Calculated properties

Within PET-OMat-S+D3(BJ) (machine-learned potential), HgHI in P1, no. 1 (remark: without LO-TO splitting) is found to have a highest Γ-point phonon frequency of 4162 cm⁻¹.
Within PET-OMat-S (machine-learned potential), Ga2BP3 in Cm (remark: without LO-TO splitting) is found to have a highest Γ-point phonon frequency of 659 cm⁻¹.
Within PET-OMAD-S (machine-learned potential), In3Al2N2P3 in Imm2, no. 44 (remark: without LO-TO splitting) is found to have a highest Γ-point phonon frequency of 502 cm⁻¹.
Mg6IrPd2 in P-3m1, no. 164 was studied in PBEsol (remark: without LO-TO splitting), where its highest Γ-point phonon frequency equals 322 cm⁻¹.
Ca3HfZr2N6 in C2/m, no. 12 was studied in PBEsol (remark: without LO-TO splitting), where its highest Γ-point phonon frequency equals 609 cm⁻¹.
BaCuO4 in P-1 was studied in WC (remark: without LO-TO splitting), where its highest Γ-point phonon frequency equals 1181 cm⁻¹.
TaCo5 in Cmmm, no. 65 was studied in PBEsol (remark: without LO-TO splitting), where its highest Γ-point phonon frequency equals 284 cm⁻¹.
Within PBEsol, Cu8Ge in I4/mmm, no. 139 (remark: without LO-TO splitting) is found to have a highest Γ-point phonon frequency of 224 cm⁻¹.
Within PBEsol, Pt5Cu4 in I4/mmm, no. 139 (remark: without LO-TO splitting) is found to have a highest Γ-point phonon frequency of 202 cm⁻¹.
Sc2Ag2SnS6 in C2/m was studied in PBEsol (remark: without LO-TO splitting), where its highest Γ-point phonon frequency equals 309 cm⁻¹.
Within PBEsol, Sc3NiGa3Ge2 in P-62m, no. 189 (remark: without LO-TO splitting) is found to have a highest Γ-point phonon frequency of 270 cm⁻¹.
Within PBEsol, CaZnSbH in R-3m, no. 166 (remark: without LO-TO splitting) is found to have a highest Γ-point phonon frequency of 1307 cm⁻¹.
Pb4GeSe5 in I4 was studied in SevenNet-0 (machine-learned potential) (remark: without LO-TO splitting), where its highest Γ-point phonon frequency equals 169 cm⁻¹.
IrGe4 in Ccce, no. 68 was studied in PET-MAD-S 1.6 (machine-learned potential) (remark: doubtful: it relaxed to a cell whose proportions differ from the given one's by over 8%; without LO-TO splitting), where its highest Γ-point phonon frequency equals 217 cm⁻¹.
LaAg2Zn in R-3m was studied in PBEsol (remark: without LO-TO splitting), where its highest Γ-point phonon frequency equals 161 cm⁻¹.
PtSiS in Pca21, no. 29 was studied in r²SCAN (remark: without LO-TO splitting), where its highest Γ-point phonon frequency equals 452 cm⁻¹.
Within MACE-MPA-0 (machine-learned potential), Mg2Cd2S3Te in R3m, no. 160 (remark: without LO-TO splitting) is found to have a highest Γ-point phonon frequency of 332 cm⁻¹.
Within PBEsol, Co2Ag3Cu in P3m1, no. 156 (remark: without LO-TO splitting) is found to have a highest Γ-point phonon frequency of 249 cm⁻¹.
SrMgPd2Ga in I-4m2, no. 119 was studied in PBEsol (remark: without LO-TO splitting), where its highest Γ-point phonon frequency equals 267 cm⁻¹.
Within PBEsol, Rb2PdF3Br in Amm2, no. 38 (remark: without LO-TO splitting) is found to have a highest Γ-point phonon frequency of 509 cm⁻¹.
Within PBEsol, GeSi8C in R3m, no. 160 (remark: without LO-TO splitting) is found to have a highest Γ-point phonon frequency of 725 cm⁻¹.
Within PET-OMat-S (machine-learned potential), MoGaO4 in I41md, no. 109 (remark: without LO-TO splitting) is found to have a highest Γ-point phonon frequency of 771 cm⁻¹.
La3ZnAl3Si2 in P-62m, no. 189 was studied in SevenNet-l3i5 (machine-learned potential) (remark: without LO-TO splitting), where its highest Γ-point phonon frequency equals 225 cm⁻¹.
Within PBEsol, YScNi2Zn in Imm2, no. 44 (remark: without LO-TO splitting) is found to have a highest Γ-point phonon frequency of 239 cm⁻¹.